Simulation summary

Formula  Space group  System  Functional  Result
In6GaBi2  No. 12  -  DFT-r2SCAN  DOS within ~0.2 eV of E_F 0.399 states/eV per atom
Ir3Co  Imm2  (100) surface, 4.0 Å film  BEEF-vdW  DOS within ~0.2 eV of E_F 1.706 states/eV per atom; spin polarization near the Fermi level -17.03 %; highest spin moment of any atom 1.902 Bohr magnetons
CaNi2P4(010) surface  No. 70  9.2 Å thick layer  r2SCAN+rVV10  DOS within ~0.2 eV of E_F 0.434 states/eV per atom
Cu2Si(10-10) surface  No. 189  15.9 Å thick layer  DFT-PBEsol  DOS within ~0.2 eV of E_F 0.275 states/eV per atom
Al12Si  Im-3  (001) surface, 11.4 Å film  r2SCAN+D3(BJ)  DOS within ~0.2 eV of E_F 0.399 states/eV per atom
ScAu3  Pmmn  (100) surface, 9.6 Å film  TASK  DOS within ~0.2 eV of E_F 0.323 states/eV per atom
YSc2ZrSb2  No. 107  -  SCAN+rVV10  DOS within ~0.2 eV of E_F 0.971 states/eV per atom
TiAl  I41/amd  -  DFT (LDA)  DOS within ~0.2 eV of E_F 0.622 states/eV per atom; average Fermi velocity 2.668 10⁵ m/s